Calculated properties

1. aqueous cleavage of the Si-Si bond of Si(OSiH3)(SiH3)(OH)-SiH3 (a cluster model of silicon with oxygen) by F⁻, 3 further explicit waters, etchant at 1 mol/L, associative path: r²SCAN-D4/SMD//B3LYP-D4 (remark: this method missed its lab check; the change with temperature is unreliable) log₁₀(k_TST/s⁻¹) per bond (80 °C, [etchant] = 1 M) 4.7
2. Si–Br bond scission by OH⁻(aq) in the Si(SiH3)3–Br cluster representing a halogen-etched Si surface, 3 further explicit waters, etchant at 1 mol/L, direct path with no adduct: DLPNO-CCSD(T)/CBS//B3LYP-D4 plus ωB97M-V/SMD solvation (remark: this method missed its lab check; the change with temperature is unreliable; rough, as its top isn't a saddle) log₁₀(k_TST/s⁻¹) per bond (80 °C, [etchant] = 1 M) 6.2
3. oxidative reaction of the HO2⁻ ion with the Ge–Ge linkage of Ge(OH)2F–GeH3 (a molecular model of germanium) in aqueous medium, 3 further explicit waters, etchant at 1 mol/L, multistep oxidation: LC-ωPBE-D3(BJ)/SMD//B3LYP-D4 (remark: this method missed its lab check; the change with temperature is unreliable; ωB97M-V's barriers for Ge and SiGe are far above those from measured etch rates) log₁₀(k_TST/s⁻¹) per bond (80 °C, [etchant] = 1 M) -2.5
4. aqueous cleavage of the Si-H bond of Si(OSiH3)(SiH3)2-H (a cluster model of silicon's native oxide) by F⁻ with NH4⁺, 3 further explicit waters, etchant at 1 mol/L, its parts already together, associative path: PBE0-D3(BJ)/SMD//B3LYP-D4 (remark: this method missed its lab check; the change with temperature is unreliable) log₁₀(k_TST/s⁻¹) per bond (80 °C, [preassociated etchant] = 1 M) 1.2
5. Ge-O bond breaking by HF(aq) plus H3O⁺(aq) in GeO2 modeled as a Ge(OGeH3)2(OH)-OGeH3 cluster, 3 further explicit waters, etchant at 1 mol/L, its parts already together, associative path: r²SCAN-D4/SMD//B3LYP-D4 (remark: this method missed its lab check; the change with temperature is unreliable) log₁₀(k_TST/s⁻¹) per bond (80 °C, [preassociated etchant] = 1 M) 6.7
6. breaking of the Si-O bond in a cluster model of SiO2, Si(OSiH3)F2-OSiH3, on reaction with HF2⁻ in the aqueous phase, 6 further explicit waters, etchant at 1 mol/L, associative path: PBE0-D3(BJ)/SMD//B3LYP-D4 (remark: this method missed its lab check; the change with temperature is unreliable) log₁₀(k_TST/s⁻¹) per bond (80 °C, [etchant] = 1 M) 5.0
7. Sc–O bond scission in Sc(OH)F(H2O)-OSc(OH)2(H2O), a molecular model of Sc2O3, via acidic hydrolysis with H3O⁺ in water, 3 further explicit waters, etchant at 1 mol/L, hydrolysis: r²SCAN-D4/SMD//B3LYP-D4 (remark: this method missed its lab check; the change with temperature is unreliable; the metal has fewer neighbors than in many solids, so may react far more easily than its film; the metal may hold too few waters; ωB97M-V's barriers on metals are below measured ones; forms with a further bridge, which can be much lower, were left out) log₁₀(k_TST/s⁻¹) per bond (80 °C, [etchant] = 1 M) 6.8, log₁₀(k_TST/s⁻¹) per bond (160 °C, [etchant] = 1 M) 7.8
8. the aqueous cleavage of the Si-Si bond of SiH3-SiH3 (a cluster model of silicon) by OH⁻, no further explicit waters, etchant at 1 mol/L, associative path: DLPNO-CCSD(T)/CBS//B3LYP-D4 plus ωB97M-V/SMD solvation (remark: this method missed its lab check; the change with temperature is unreliable; the vibrations don't confirm a saddle; with so few waters the barrier may be far off) log₁₀(k_TST/s⁻¹) per bond (80 °C, [etchant] = 1 M) 7.4
9. NH3-induced Si-Cl cleavage in Si(SiH3)3-Cl (halogen-etched Si cluster model, aqueous), 3 further explicit waters, etchant at 1 mol/L, associative path: PBE0-D3(BJ)/SMD//B3LYP-D4 (remark: this method missed its lab check; the change with temperature is unreliable; rough, as its top isn't a saddle) log₁₀(k_TST/s⁻¹) per bond (80 °C, [etchant] = 1 M) 5.0
10. F⁻-induced Si–Ge bond scission in the SiGe model cluster SiF3-Ge(GeH3)3 in water, 3 further explicit waters, etchant at 1 mol/L, associative path: r²SCAN-D4/SMD//B3LYP-D4 (remark: this method missed its lab check; the change with temperature is unreliable; rough, as its top isn't a saddle; ωB97M-V's barriers for Ge and SiGe are far above those from measured etch rates) log₁₀(k_TST/s⁻¹) per bond (80 °C, [etchant] = 1 M) 6.8
11. oxidative reaction of CH3C(O)OOH with the Ge–Ge linkage of Ge(GeH3)(OH)F–GeH3 (a molecular model of germanium) in aqueous medium, 3 further explicit waters, etchant at 1 mol/L, multistep oxidation: r²SCAN-D4/SMD//B3LYP-D4 (remark: this method missed its lab check; the change with temperature is unreliable; B3LYP-D4 and ωB97M-V disagree, so the saddle may be misplaced; ωB97M-V's barriers for Ge and SiGe are far above those from measured etch rates) log₁₀(k_TST/s⁻¹) per bond (80 °C, [etchant] = 1 M) 4.0
12. F⁻-induced Si–Ge bond scission in the SiGe model cluster SiH2(GeH3)-GeH3 in water, 1 further explicit water, etchant at 1 mol/L, associative path: ωB97M-V/C-PCM//B3LYP-D4 (remark: this method missed its lab check; the change with temperature is unreliable; with so few waters the barrier may be far off; ωB97M-V's barriers for Ge and SiGe are far above those from measured etch rates) log₁₀(k_TST/s⁻¹) per bond (80 °C, [etchant] = 1 M) 7.2
13. breaking of the Si-N bond in a cluster model of SiCN, Si(CH3)2(NH2)-NHSiH3, on reaction with H2PO4⁻ in the aqueous phase, 3 further explicit waters, etchant at 1 mol/L, associative path: PBE0-D3(BJ)/SMD//B3LYP-D4 (remark: this method missed its lab check; the change with temperature is unreliable; ωB97M-V's Si-N barriers are far below those from measured etch rates) log₁₀(k_TST/s⁻¹) per bond (80 °C, [etchant] = 1 M) 4.9, log₁₀(k_TST/s⁻¹) per bond (160 °C, [etchant] = 1 M) 4.6
14. aqueous-phase hydrolysis of the Si-O linkage by water in the SiF3-OSiH3 cluster representing SiO2, 6 further explicit waters, in pure water, associative path: ωB97M-V/C-PCM//B3LYP-D4 (remark: this method missed its lab check; the change with temperature is unreliable; rough, as its top isn't a saddle) log10 of the per-bond transition state theory rate in s⁻¹ at 80 °C in pure H2O 6.5, log10 of the per-bond transition state theory rate in s⁻¹ at 160 °C in pure H2O 6.1
15. cleavage of the Si-C bond in SiF3-C2H5 by aqueous HF2⁻, a cluster model for as-deposited and plasma-treated low-k dielectrics, 3 further explicit waters, etchant at 1 mol/L, associative path: r²SCAN-D4/SMD//B3LYP-D4 (remark: this method missed its lab check; the change with temperature is unreliable) log₁₀(k_TST/s⁻¹) per bond (80 °C, [etchant] = 1 M) -2.9